Formula; Space group; System; Functional; Work function [eV]
TaPd5Te2; I4/mmm; (001) surface; DFT-r2SCAN; 4.4